Calculations on monoclinic Al₆N₈SiZn (Pm) with PBE+D3 yield an effective mass of electrons of 0.29 m_e.
With r²SCAN, we obtain for Sr2MgWO6 (I4/m) (-3% biaxial strain in the (001) plane, other dimensions held) (remark: doubtful) an effective mass of electrons of 1.22 m_e.
Experiment gives C (Fd-3m) an electron mass of 0.386 m_e (diamond, single crystal, conductivity, time-resolved cyclotron resonance). Calculations on diamond (C) with r²SCAN (remark: doubtful: the result may have an error that comes from the set-up or the analysis) yield an effective mass of electrons of 0.38 m_e.
Calculations on monoclinic PtS₅Se₃Sn₃ (Pm) with optB88-vdW yield an effective mass of electrons of 0.54 m_e.
With PBEsol, we obtain for ScGaO3 (R3c) (on the lattice of ScAlO3) an effective mass of electrons of 0.61 m_e.
With LDA, we obtain for trigonal HgMg₂O₃ (P3̄m1) an effective mass of electrons of 0.22 m_e.
Calculations on orthorhombic Al₂O₆PbSn (Imm2) with PBE yield an effective mass of electrons of 0.47 m_e.
Calculations on orthorhombic B₃N₂P (Imm2) (under uniaxial strain of -1.6% in the [100] direction) with r²SCAN yield an effective mass of electrons of 0.32 m_e.
With PBE, we obtain for tetragonal Ge₂HfO₆Si (P4/mmm) an effective mass of electrons of 0.23 m_e.
With PBEsol, we obtain for monoclinic Mg₃S₄Se₂Zn₃ (Cm) (remark: doubtful) an effective mass of electrons of 0.18 m_e.
Calculations on monoclinic Ge₂SSn₂Te₃ (Cm) with PBE (remark: doubtful) yield an effective mass of electrons of 0.35 m_e.
With PBEsol, we obtain for monoclinic GeSi₅ (P2/m) (remark: doubtful) an effective mass of electrons of 0.26 m_e.
With PBEsol, we obtain for orthorhombic Cd₂Mg₂Se₃Te (Pmm2) an effective mass of electrons of 0.11 m_e.
Calculations on Pb5Se2Te3 (C2/m) (+1% biaxial strain in the (001) plane) with PBEsol yield an effective mass of electrons of 0.13 m_e.
Calculations on monoclinic In₃N₈Sc₄Y (Pm) ((001) in-plane biaxial strain of +2%, no out-of-plane cell relaxation) with revPBE yield an effective mass of electrons of 0.35 m_e.
Calculations on monoclinic IrO₄Ta (P2₁/c) with r²SCAN yield an effective mass of electrons of 0.87 m_e.
With r²SCAN, we obtain for orthorhombic F₁₄GeSiTl₆ (Cmmm) (at 6 gigapascals) an effective mass of electrons of 0.48 m_e.
Calculations on rhombohedral Be₃CdS₂Se₂ (R3m) (lattice parameters set to Be₃ZnS₂Se₂ values) with PBE yield an effective mass of electrons of 0.36 m_e.
With mBJ, we obtain for monoclinic Ge₂MgO₇Sn (C2) an effective mass of electrons of 0.41 m_e.
Calculations on orthorhombic BeF₄Pb (Pnma) (at 1 gigapascals) with rev-vdW-DF2 yield an effective mass of electrons of 0.78 m_e.
With GLLB-SC, we obtain for a nanosheet of PtS₄Sn (uniaxial strain ε_xx = +3%, x ∥ shortest lattice vector) an effective mass of electrons of 0.58 m_e.
With PBEsol, we obtain for ScInN2 (Pna21) an effective mass of electrons of 0.49 m_e.
Calculations on trigonal LuO₃Y (P3m1) ((0001) in-plane biaxial strain of -3%, no out-of-plane cell relaxation) with r²SCAN (remark: doubtful) yield an effective mass of electrons of 0.81 m_e.
With PBE, we obtain for tetragonal CaHfO₆Sc₂ (P4/mmm) an effective mass of electrons of 0.63 m_e.